First-principles data

Compound, Symmetry, Theory, Planar-surface αs [%], Plasmonic figure of merit −ε′/ε″ at 1550 nm, Optical reflectance for 1550 nm light [%], Polarization-dependent reflectance difference (1550 nm) [points]
TlPbTe2F2, P4mm, r2SCAN+rVV10, 39, 4.68, 70, 77